First-principles data

(100) CrMnAs surface (space group P4/nmm), CrMnAs termination above CrMnAs
functional: r2SCAN
surface energy: 1.1 J/m2

Cs3LiTi7O16 (space group P1), H_{i}, at the chemical potential limit most favorable to the defect
functional: r2SCAN with HSE06 band edges
formation energy with Fermi level at valence band top (charge +1): -2.46 eV
formation energy with Fermi level at valence band top (charge 0): 1.28 eV
formation energy with Fermi level at valence band top (charge -1): 5.42 eV

Lu2Sn2O7 (space group Fd-3m), Sn vacancy
functional: r2SCAN with HSE06 band edges
transition level above valence band (-3/-4): 2.43 eV
transition level below conduction band (-3/-4): 1.99 eV

As2Se3 (space group P-1), P_{Se}, 2i position, fractional coordinates 0.23, 0.38, 0.24
functional: r2SCAN+rVV10 with HSE06 band edges
emission width at 300 K (electron capture at charge 0): 0.35 eV